DFT results

crystal	symmetry	system	functional	remark	energy of substitution [eV]
Rb<sub>2</sub>Ba<sub>3</sub>Cu<sub>2</sub>Sb<sub>2</sub>S<sub>10</sub>	P-1, no. 2	point defect Cl<sub>S</sub> (next to 1 Sb), 1/20 substitution	vdW-DF2	doubtful: it includes the strain energy of another functional's geometry	-1.0
W<sub>4</sub>Ag	I4/m, no. 87	point defect Au<sub>Ag</sub>, 1/5 substitution	DFT-r2SCAN	-	-0.8
La<sub>3</sub>AgO<sub>6</sub>	P2/m, no. 10	point defect Lu<sub>La</sub> (6-fold site), 1/12 substitution	r²SCAN+D3(BJ)	-	0.1
La<sub>4</sub>AsTe<sub>3</sub>	Cmmm, no. 65	point defect Br<sub>Te</sub> (site 2 of 2), 1/12 substitution	DFT-PBEsol	-	0.2
fluorite-type PtSn2	-	Re on the Sn site, 1 in every 16 substituted	DFT-PBEsol	doubtful	3.1
In4Al3P2As5	Cm	Si substituting for As (site 1 of 5), 1 in 15	r²SCAN+rVV10	-	2.1
rhombohedral As<sub>2</sub>Te<sub>3</sub>	-	point defect P<sub>As</sub>, 1/14 substitution	mBEEF	doubtful: it includes the strain energy of another functional's geometry	0.6
two-layer pseudowollastonite (CaSiO<sub>3</sub>)	-	point defect Lu<sub>Ca</sub> (site 2 of 2), 1/6 substitution	DFT-HSE06	-	2.1
TiBi4	C2/c	Sc substituting for Ti, 1 in 6	DFT-HSE06	-	0.0
MoP2	Cmc21	Rh substituting for Mo, 1 in 12	r²SCAN+SOC	doubtful: it includes the strain energy of another functional's geometry	1.1
Pd<sub>2</sub>B	Pnnm, no. 58	point defect P<sub>B</sub>, 1/8 substitution	r²SCAN+SOC	doubtful: it includes the strain energy of another functional's geometry	-0.1
SrMgCu2Si2	P-3m1	Ag substituting for Mg, 1 in 4	DFT-r2SCAN	-	1.0